wadsleyite (Mg2SiO4), at 5 GPa by HSE06 hybrid DFT → theoretical min. direct gap 6.841 eV, median of the energy distribution of optical transitions 14.97 eV [observed: Mg2SiO4 (forsterite, Pnma) at ambient pressure: band gap = 8.7 eV (300 K, normal-incidence specular reflectance)]